Computed values

monoclinic Ti3MoC4 (space group C2/m, monoclinic) was studied in r2SCAN+D3(BJ), where its formation energy equals -0.86 eV per atom.

Within GGA-PBEsol, monoclinic Hg4Zn5CdS6Te4 (space group Cm, monoclinic) is found to have a formation energy of -0.38 eV per atom.

Cd2HgSSeTe (space group C2) was studied in r²SCAN, where its formation energy equals -0.52 eV per atom.

Within DFT-LDA, orthorhombic SnGe5 (space group Cmc2_1, orthorhombic) (remark: doubtful: it includes the strain energy of another functional's geometry) is found to have a formation energy of 0.04 eV per atom.

Within OFR2, tetragonal Zr2TiGe2 (space group P4/mbm, tetragonal) (remark: doubtful: it includes the strain energy of another functional's geometry) is found to have a formation energy of -0.81 eV per atom.

tetragonal Sc4FeGa3 (space group P4/mmm, tetragonal) was studied in HSE (remark: doubtful: it includes the strain energy of another functional's geometry), where its formation energy equals -0.45 eV per atom.

Within HSE, LaNi3Zn2 (space group Cmcm) (remark: doubtful: it includes the strain energy of another functional's geometry) is found to have a formation energy of -0.26 eV per atom.

tetragonal TiZn (space group P4/mmm, tetragonal) was studied in r²SCAN, where its formation energy equals -0.22 eV per atom.

TaVWSi6 (space group Fmm2) was studied in r2SCAN+D3(BJ)-ATM (remark: doubtful: it includes the strain energy of another functional's geometry), where its formation energy equals -0.39 eV per atom.

Within HSE, NbVMo2 (space group Fm-3m) (remark: doubtful: it includes the strain energy of another functional's geometry) is found to have a formation energy of -0.10 eV per atom.

triclinic Ta2Ga2O2BrCl7 (space group P1, triclinic) was studied in r2SCAN+rVV10 (remark: doubtful: it includes the strain energy of another functional's geometry), where its formation energy equals -1.68 eV per atom.

Within MACE-MPA-0 (machine-learned potential), monoclinic Ag2CuIn4 (space group C2/m, monoclinic) is found to have a formation energy of -0.01 eV per atom.

orthorhombic Ta3NbV6Si6 (space group Amm2, orthorhombic) was studied in r2SCAN+SOC, where its formation energy equals -0.64 eV per atom.

Within vdW-DF3-opt2, BaRh2Zn2 (space group I4/mmm) (remark: doubtful: it includes the strain energy of another functional's geometry) is found to have a formation energy of -0.29 eV per atom.

Within SevenNet-0 (machine-learned potential), monoclinic ordered OsSi0.5Ge0.5 (space group P2_1, monoclinic) is found to have a formation energy of -0.24 eV per atom.

Within r2SCAN+D4, Cu7Al3 (space group C2/m) is found to have a formation energy of -0.20 eV per atom.

Within r²SCAN, monoclinic YSc3Al2N6 (space group Cm, monoclinic) is found to have a formation energy of -1.75 eV per atom.

orthorhombic BaMg6Ag2Au2 (space group Amm2, orthorhombic) was studied in r²SCAN, where its formation energy equals -0.39 eV per atom.

Within HSE, trigonal Sr3Ta2TiO9 (space group P-3m1, trigonal) is found to have a formation energy of -3.06 eV per atom.

delafossite copper gallium oxide (space group R-3m, rhombohedral) was studied in GGA-PBEsol, where its formation energy equals -1.38 eV per atom.

Within GGA-PBEsol, rhombohedral In6Sn7 (space group R-3m, rhombohedral) is found to have a formation energy of 0.06 eV per atom.

Within HSE, orthorhombic Ag3SiTe4 (space group Pmn2_1, orthorhombic) (remark: doubtful: it includes the strain energy of another functional's geometry) is found to have a formation energy of -0.13 eV per atom.

monoclinic La3PdZn (space group C2/m, monoclinic) was studied in r²SCAN, where its formation energy equals -0.45 eV per atom.

Within DFT-LDA, indium vanadate-I (remark: doubtful: it includes the strain energy of another functional's geometry) is found to have a formation energy of -2.31 eV per atom.

Within vdW-DF-cx, triclinic Au5Ga2Sn2 (space group P-1, triclinic) (remark: doubtful: it includes the strain energy of another functional's geometry) is found to have a formation energy of -0.18 eV per atom.

monoclinic MgTl2SiTe3Se (space group Cm, monoclinic) was studied in AM05, where its formation energy equals -0.45 eV per atom.

Within AM05, LaZnSi (space group I41md) (remark: doubtful: it includes the strain energy of another functional's geometry) is found to have a formation energy of -0.59 eV per atom.

trigonal Ru5RhPt2 (space group P3m1, trigonal) was studied in HSE (remark: doubtful: it includes the strain energy of another functional's geometry), where its formation energy equals 0.01 eV per atom.

rhombohedral RuRh2Pd (space group R-3m, rhombohedral) was studied in HSE (remark: doubtful: it includes the strain energy of another functional's geometry), where its formation energy equals 0.03 eV per atom.

Sr3SSe2 (space group P-3m1) was studied in r²SCAN, where its formation energy equals -2.41 eV per atom.

orthorhombic BaPd4B (space group Pnma, orthorhombic) was studied in HSE, where its formation energy equals -0.63 eV per atom.

Within GGA-PBEsol, tetragonal HfMn4As2 (space group P4_2/mnm, tetragonal) is found to have a formation energy of -0.43 eV per atom.